DFT results

BaI2F8 [I-4]
functional: r2SCAN
average QTAIM charge of Ba: 1.79 e
average QTAIM charge of I: 1.93 e
average QTAIM charge of F: -0.71 e

Al8Fe4Zr [I4/mmm, No. 139]
functional: r2SCAN
average QTAIM charge of Zr: 1.38 e
average QTAIM charge of Fe: -2.36 e
average QTAIM charge of Al: 1.01 e

LaNi2Sb2 [C2/m, No. 12]
functional: r2SCAN
average QTAIM charge of La: 1.53 e
average QTAIM charge of Ni: -0.35 e
average QTAIM charge of Sb: -0.42 e

Ba2Rh4Sb3As [P-4m2]
functional: r2SCAN
average QTAIM charge of Ba: 1.26 e
average QTAIM charge of Rh: -0.60 e
average QTAIM charge of Sb: 0.06 e
average QTAIM charge of As: -0.32 e

AgF6LiRh [P-31c, No. 163]
functional: r2SCAN
average QTAIM charge of Li: 0.92 e
average QTAIM charge of Ag: 1.09 e
average QTAIM charge of Rh: 1.86 e
average QTAIM charge of F: -0.64 e

Sc5Te6 [C2/m]
functional: r2SCAN+rVV10
average QTAIM charge of Sc: 1.59 e
average QTAIM charge of Te: -1.32 e

RaB4S7 [Pmn21]
functional: r2SCAN
average QTAIM charge of Ra: 1.58 e
average QTAIM charge of B: 1.60 e
average QTAIM charge of S: -1.14 e

Y6As3P2Te [C2/m]
functional: r2SCAN
average QTAIM charge of Y: 1.82 e
average QTAIM charge of As: -1.87 e
average QTAIM charge of P: -1.94 e
average QTAIM charge of Te: -1.40 e